Calculated properties

Q: What does LDA give for Mo2Se3Te (space group Imm2) (-1.5% biaxial strain in the (010) plane)?
A: The hole mass (harmonic mean over directions) is 0.858 m_e.

Task: estimate the PBEsol result for ordered Ge0.25Si0.75O2 (space group P3) (under uniaxial strain of +1.6% in the [0001] direction, other dimensions fixed).
Answer: hole mass (harmonic mean over directions) 1.922 m_e, energy relative to the unstrained cell 2.672 meV/atom and uniaxial stress, positive in tension 3.440 GPa

Task: estimate the PBEsol result for Ba2ZrSnO6 (space group P4/mmm) (remark: doubtful).
Answer: hole mass (harmonic mean over directions) 1.336 m_e

Q: What does LAK give for YSc2AlN4 (space group I4/mmm) (under uniaxial strain of +3% in the [100] direction, other dimensions fixed)?
A: The hole mass (harmonic mean over directions) is 0.403 m_e.